First-principles data

vdW-DF3-opt2 predicts that the (0 1 0) face of Sc4BBrCl4 (C2/m, monoclinic) (3.6-Å-thick slab) (remark: doubtful: it includes the strain energy of another functional's geometry) has a surface energy σ of 0.9 J/m^2.
HSEsol predicts that the (1 0 0) face of ordered Ga0.2Al0.8As0.2Sb0.8 (Imm2, orthorhombic) (4.3-Å-thick slab) (remark: doubtful: it includes the strain energy of another functional's geometry) has a surface energy σ of 0.6 J/m^2.
DFT-PBEsol gives the (110) surface of inverse Heusler Mn2FeAl (F-43m) (6.0 Å film) (remark: doubtful) a surface energy σ of 2.6 J/m^2.
r2SCAN+rVV10 predicts that the (1 1 0) face of MgZrN2 (I41/amd, tetragonal) (7.9-Å-thick slab) has a surface energy σ of 3.1 J/m^2.